- GaSb, missing antimony atom, overall spin moment 0 μB when the defect charge is +1, 1 μB when it is 0: HISS + one-dimensional multiphonon theory with HSE06 coupling (remark: one charge is never the lowest (negative U); the carrier changes its orbital on the way; one vibration describes it poorly; from an extrapolated curve; other routes probably dominate; such values missed their lab check badly, and real capture can be far faster) electron capture cross-section σ_n at room temperature via direct multiphonon emission, defect charge q = +1 before capture 8.3e-15 cm²
- Co in No. 225, Cu_Co-O_i pair, 108-site supercell, pair separation 2.00 Å, 4 common host neighbors, O coordinated by 5 Co: RPBE on rescaled r2SCAN geometries (remark: not checked against measurements) E_b (positive if bound) -0.096 eV
- AsB in No. 216, N_As substitutional defect at a 90° Shockley partial with As core, Burgers vector 1/6⟨112⟩, line along ⟨110⟩, glide plane (111), core structure: glide set, with the double-period reconstruction, one defect per 13.5 Å of line: HSE06 on r2SCAN geometries (remark: the same calculation in r2SCAN missed its lab check in Si; includes the potential of a charged line, which depends on the cell) binding energy to the dislocation, positive if they attract, Fermi level 46% of the way up the gap, charge -2 at the core and 0 in the bulk 2.64 eV
- PtCl2(CO)2 adsorbed on Si-terminated PtSi(011) (axes b < a < c) precovered with 17.7 Pt per nm², 1.58 nm² cell: optB88-vdW//rev-vdW-DF2 (remark: the same calculation in rev-vdW-DF2 missed its lab check on clean surfaces; the surface itself rearranges; an adsorbed state may be short-lived) adsorption energy, with more negative values meaning stronger binding -2.78 eV
- monoclinic HfO2 in P21/c, Sr on Hf's site next to a vacancy of O, charge -1, spin 1/2, on the O site with 3 Hf at a mean 2.08 Å, about C1 symmetry, nucleus: Hf with 6 O at 2.05 to 2.18 Å, with the most spin: HSE06 (remark: hardly checked against measurements for such a metal; the orbital term is left out, and may be large; the isotropic part lacks core polarization) ¹⁷⁷Hf Fermi contact hyperfine interaction 225 MHz, ¹⁷⁷Hf anisotropic hyperfine parameter b (A∥ = a + 2b) 14.3 MHz
- perovskite SrTiO3:In,Nb (1 In_Ti + 1 Nb_Ti per 8 f.u.), zero-stress geometry in P1, lowest-energy atomic arrangement found, axes chosen so that a_pc ≤ b_pc ≤ c_pc: r2SCAN+rVV10 (remark: not checked against measurements; the cell is polar, so this may be a frozen ferroelectric's response; omits the quantum motion that keeps real SrTiO3 non-polar; includes local shifts around the defects) ionic polarization P_ion (nominal charges) 13.4 μC cm⁻²
- AuSn in P63/mmc, NiAs-type structure, in shear on (0001) along [2-1-10], other stresses relaxed: PBEsol (remark: the same calculation in r2SCAN missed its lab check; in r2SCAN an instability sets in before the peak) ideal shear strength (first maximum of the true stress) 4.87 GPa
- V_O–2H complex near the Al2O3/GaN(0001) interface, 2.7 Å deep in a-Al2O3 on Ga-face GaN (0001), interface 1: HSE06 (remark: one site in one model; the passivant doesn't stay bonded at the defect; includes a wider rearrangement of the stack; this method missed its lab check) Fermi level position above the GaN VBM where the stable charge state changes between +4 and +2 1.32 eV
- (0001)-oriented β-Si3N4 with 6.0 NH2 and 6.0 NH surface species per nm², band of the antisymmetric N-H stretch of hydrogen-bonded NH2 bonded to Si (one mode per cell) at the reacting site after the step N-H* + N-Hf(NH2)3* → (N)2Hf(NH2)2* + NH3 (earlier: HfCl4 binds at N-H and loses Cl as HCl, then NH3 replaces the grafted group's Cl with NH2, releasing HCl (three times)), cell covering 1.5 square nanometres: r2SCAN+rVV10 (remark: not checked against measurements; the product may have lower forms) infrared intensity per cell for polarization perpendicular to the surface 4.7 km/mol
- antipolar orthorhombic (Pbca) ZrO2 with Eu on 6.25% of the cation sites and compensating vacancies on 1.56% of the O sites, stress-free, one quasi-random Zr30Eu2O63 cell: PBEsol (remark: not checked against measurements) pseudocubic short-axis length 5.044 Å, b_pc (a_pc ≤ b_pc ≤ c_pc) 5.105 Å, longest edge of the pseudocubic cell 5.265 Å
- Cl on O's site in amorphous In-Ga oxide (In:Ga = 1:2), at an O site originally bonded to Ga at 1.94 Å, Ga at 1.97 Å, In at 2.19 Å: HSE06 (remark: a learned potential made the glass; not checked against measurements; one site in one model) incorporation energy of ½Cl2 into the O vacancy (initial charge +2, final charge +1, Fermi energy at the CBM, negative if exothermic) -1.23 eV
- gallium zinc oxide (amorphous, 5 Ga per 1 Zn), Ga atom (bonded to 4 O; 3.83 Å from the defect) at an O vacancy with one H 2.4 Å away (charge -1; as H on metal; the missing O was bonded to 3 Ga; the metals nearest to the vacant site are Ga at 1.5 Å, Ga at 1.7 Å, Ga at 2.1 Å, Ga at 3.1 Å and Zn at 3.4 Å): r²SCAN (remark: not checked against measurements; a learned potential made the glass; metals trap two of the electrons; without the cell's charged background, about 0.2 eV higher per unit of positive charge; with the core hole its sign may differ) initial-state contribution to the Ga 1s binding energy shift from the average over Ga atoms in the defect-free film -0.05 eV, initial-state chemical shift of the Ga 1s XPS binding energy from the same atom's defect-free value -0.03 eV
- a 6-atom In cluster on bare RuO2(110), lowest form found, unreacted with the surface: r2SCAN+rVV10 (remark: this method missed its lab check; a larger cell may hold a lower, longer shape; the slab's magnetism may be an artefact) E_b/n relative to isolated adatoms (positive = attractive) -0.18 eV, single-atom removal energy, referenced to an isolated adatom on the surface -0.36 eV, energy released per atom on forming the adsorbed cluster from free gas-phase atoms (positive if exothermic) 3.11 eV, energy to split into supported clusters of 4 and 2 atoms -0.16 eV
- C dangling bond back-bonded to three Si atoms near the interface of SiO2 on the polar faces of 4H-SiC (model 2), 0.8 Å into the 4H-SiC from interface 2, the C face, (000-1), of 4H-SiC against SiO2, total charge 0, reaction: C• + H2 → C-H + H: r²SCAN (remark: one path at one site in one model; the same calculation in HSE06 missed its lab check) activation barrier in the forward direction 0.03 eV, E_a,rev 0.21 eV, total-energy change from initial to final state -0.17 eV
- TeZn in No. 216, Na_Zn at the perfect screw dislocation, b = 1/2⟨110⟩, u = ⟨110⟩, minimum-energy core found, linear defect density of one per 17.3 Å: r²SCAN nearest-neighbor distance of Na in bulk, q = -1 2.87 Å, Lowdin charge of Na, bulk defect in charge state -1 0.58 e
- Si2Ti in No. 70, vanadium hopping between interstitial positions, lattice parameters a < b < c: PBEsol on r2SCAN geometries (remark: not checked against measurements) E_m (3D) 0.64 eV, highest saddle-point energy along the V diffusion path relative to bulk V 3.38 eV
- Si(100)-(2×1), with one F on each dimer atom, C atom (in C8H24N4Zr; bonded to 3 H and N; one of 8 alike) of reacted Zr(NMe2)4 (split into C4H12F2N2Zr (with F2 from the slab, with no bond to the surface) and 2 × C2H6N (on Si)), coverage 0.85 per nm²: HSE06 ΔSCF on r2SCAN+rVV10 geometries (remark: not checked against measurements; other products may be lower) C 1s core-level binding-energy shift relative to C bonded to 3 H and N in gaseous Zr(NMe2)4, averaged over 8 such atoms 0.11 eV
- α-cristobalite SiO2(101) surface with 4.9 single silanol groups per nm², band of the Hf-Cl stretch of Cl bonded to Hf (2 modes per cell) at the reacting site after the step O-HfCl3* + H2Se → O-HfCl2(SeH)* + HCl (earlier: HfCl4 binds at O-H and loses Cl as HCl), cell covering 1.6 square nanometres: rev-vdW-DF2 (remark: not checked against measurements; the product may have lower forms; less sure, as it couples to atoms that were held) infrared intensity per cell for polarization perpendicular to the surface 26 km/mol
- solid Cr(C8H11N)(CO)3 (C8H11N has SMILES CN(C)c1ccccc1), molecular crystal, space group P-1, 4 formula units per primitive cell: rev-vdW-DF2 mean bond length ⟨d(Cr–C)⟩ 2.110 Å, shortest non-bonded O...H distance between molecules 2.31 Å, shortest intermolecular d(C···C) 3.21 Å, shortest non-bonded C...H distance between molecules 2.64 Å, shortest non-bonded Cr...C distance between molecules 4.26 Å
- Hf0.5Zr0.5O2:Sn (Pca2₁, Sn on 6.25% of cation sites), (001) film, biaxial strain ε = -2%, one Hf15Zr15Sn2O64 quasirandom cell, lowest-lying unconstrained +P to −P path found, 32 f.u.: HSE06 on r2SCAN+rVV10 geometries (remark: not checked against measurements; the path passes a structure below both polar states) energy barrier to polarisation reversal, ΔE_b 34.2 meV per formula unit
- amorphous Al2O3 with no adsorbates or capping groups, etch step *OH + *OH → *O + H2O(g) (H2O forming from OH and a neighbouring OH; once the site has reacted with 2 HF), at a site with one O that starts bonded to H at 0.97, Al at 1.86 and Al at 1.87 Å, whose 0.97 Å bond breaks, 1.11 nm² cell: rev-vdW-DF2//r2SCAN+rVV10 (remark: not checked against measurements; one patch of a glass that a learned potential made; the initial surface may have a lower form) activation barrier 1.45 eV, reverse activation energy relative to the adsorbed products 0.23 eV
- AlN, vacancy–silicon complex (v(Al)–Si(Al)), overall spin moment 3 μB when the defect charge is +1, 2 μB when it is 0: HISS (remark: the spin is unsure; such values missed their lab check) PL band width W(0 K) for electron capture by the +1 state 0.51 eV, emission FWHM at 0 K for hole capture in charge state 0 0.60 eV
- hydroxylated m-ZrO2(-111) at a bridging OH coverage of 4.5 nm⁻², C atom (in C11H19O2; bonded to H and 2 C) of reacted 2,2,6,6-tetramethyl-3,5-heptanedione (enol) (split into C11H19O2 (on Zr) and H (on O)), adsorption density 0.56 nm⁻²: PBEsol ΔSCF on r2SCAN+rVV10 geometries (remark: its lab check passed, but had no case like this; other products may be lower) binding energy E_b of the carbon 1s level with respect to the vacuum level of the surface without adsorbates (calibrated to one measured line) 289.00 eV
- the aqueous cleavage of the Si-O bond of SiH2(SiH3)-OH (a cluster model of silicon) by water, 3 further explicit waters, in pure water, associative path: LC-ωPBE-D3(BJ)/SMD//B3LYP-D4 (remark: this method missed its lab check; the change with temperature is unreliable) common logarithm of the transition-state theory (TST) rate per bond per second in pure water at 80 °C -2.3, common logarithm of the transition-state theory (TST) rate per bond per second in pure water at 160 °C -1.0
- S-doped GaAlAs2 (P-4m2, 1.56% of As sites substituted, 3.4×10²⁰ cm⁻³), ordered alloy, periodic dopants in charge state q = 0, undoped lattice parameters from r2SCAN, w/o SOC: TASK on r2SCAN geometries (remark: not checked against measurements) conduction valley offset ΔE_Γ from the band edge (undoped host) 0.161 eV, Γ-valley energy relative to the conduction band edge (doped minus undoped) -0.020 eV, conduction valley energy at k = 0.94·M (from Γ) relative to the CBM in the undoped host 0.354 eV, doped-minus-undoped energy of the conduction valley at 0.94 of the way from Γ to M relative to the conduction band edge 0.024 eV
- lone Au atom adsorbed on Rh(111) with both in-plane lattice constants expanded by 3%: transition-state theory on r2SCAN+rVV10 with PBEsol's prefactor (remark: not checked against measurements; the slab's magnetism may be an artefact) single-path hopping rate in the most favourable direction at 25 °C 5.3e+09 s⁻¹, single-path hopping rate in the most favourable direction at 100 °C 1.6e+10 s⁻¹, single-path hopping rate in the most favourable direction at 250 °C 5.4e+10 s⁻¹
- O2Ti in No. 136, rutile structure, uniaxial tensile stress along [100]: RPBE (remark: past the first instability in r2SCAN) true stress σ at a tensile strain of 2.5% 3.61 GPa, true stress σ at a tensile strain of 5% 7.30 GPa, true stress σ at a tensile strain of 7.5% 10.9 GPa, true stress σ at a tensile strain of 10% 14.3 GPa, true stress σ at a tensile strain of 12.5% 17.3 GPa, true stress σ at a tensile strain of 15% 19.9 GPa
- dissociation of adsorbed MoP(PF3)4 into adsorbed Mo(PF3)4 and P on Mo/N-terminated β-Mo2N(001): harmonic transition-state theory on RPBE//rev-vdW-DF2 (remark: a pose with a barely broken bond is lower; only an estimate, as no saddle converged) log10(k_f/s⁻¹) at 200 °C 10.2, log10(k_f/s⁻¹) at 300 °C 10.6, log10(k_f/s⁻¹) at 400 °C 10.9
- aqueous-phase silicon–nitrogen bond hydrolysis assisted by H2SO4 in silicon nitride modeled as the Si(NHSiH3)2F-NHSiH3 cluster, 1 M pre-complexed etchant, +3 explicit H2O, associative route, alternative to the lowest route found: PBE0-D3(BJ)/SMD//B3LYP-D4 (remark: this method missed its lab check; rough, as a constrained structure stands in for a saddle; ωB97M-V's Si-N barriers are far below those from measured etch rates) ΔG‡ at 25 °C (maximum rise in G from the reactants or any prior minimum) 38.3 kJ/mol
- amorphous In-Zn oxide (In:Zn = 1:3), O atom (bonded to 2 In and 2 Zn; 2.65 Å from the defect) at an O vacancy (charge 0; the missing O was bonded to 2 In and 2 Zn; nearest metals In at 1.5 Å, In at 2.0 Å, Zn at 2.5 Å, Zn at 2.9 Å and Zn at 3.0 Å): r²SCAN (remark: such values missed their lab check; a learned potential made the glass; includes a lasting rearrangement of the glass) nuclear quadrupole coupling constant C_Q of ¹⁷O 2.25 MHz, EFG asymmetry parameter η 0.29
- gaseous IrCl(CO)3, name: tricarbonylchloroiridium: binary-encounter-Bethe (BEB) theory on G0W0 levels//ωB97X-D3(BJ) (remark: not checked against measurements) peak value of the total electron ionisation cross-section Q_ion 18.6 Å², electron energy at which the ionization cross section peaks 80 eV
- bare Ge(100), with buckled dimers (p(2×2)), C atom (bonded to 3 H and C; one of 3 alike) of intact adsorbed GaEt3, coverage 0.78 per nm²: r2SCAN+rVV10 (remark: at best metastable, as a reacted form is lower) distance from C to its nearest bonded H neighbour 1.09 Å, largest bond length d(C–H) 1.10 Å, C–C bond length 1.53 Å, height along the surface normal, measured from the adsorbate-free slab's topmost heavy atom 1.9 Å